Simulation summary

At the r²SCAN level, Li2BaCrO4 (space group I-42m) shows a bulk modulus B0 of 84 GPa. At the WC level, tetragonal ordered Sn0.625Si0.375 (space group P-4m2, #115) shows a bulk modulus B0 of 54 GPa.